Simulation summary

When the formation of Ta(HCl)(NH)* from Ta(NH2)Cl* on the N-terminated (10-11) facet of ε-phase TaN is calculated with rev-vdW-DF2 (remark: this method missed its lab check), the activation barrier from the adsorbed reactant is 2.92 eV.